{"formula": "decomposition of surface-bound BH₃ to surface-bound BH₂ and H on Mo(110) with 10.7 coadsorbed F atoms per nm²", "case": "A = 1.12 nm²", "xc": "harmonic transition-state theory on rev-vdW-DF2", "remark": "this method missed its lab check on clean surfaces' barriers; the layer has a lower arrangement that the search missed; the layer rearranges into a higher form than its reference, and a lower one may exist; any barrier to entering the layer is left out", "log10(reaction probability per collision from the gas) at 300 °C, site blocking by the layer ignored": 0.0}
{"formula": "decomposition of chemisorbed HI into hydrogen and iodine adatoms on Ru(0001) pre-covered with 5.9 iodine atoms per nm²", "case": "A = 1.02 nm²", "xc": "harmonic transition-state theory on rev-vdW-DF2", "remark": "this method missed its lab check on clean surfaces' barriers; any barrier to entering the layer is left out; the saddle is mainly another motion than the bond's breaking", "log10(reaction probability per collision from the gas) at 300 °C, site blocking by the layer ignored": 0.0}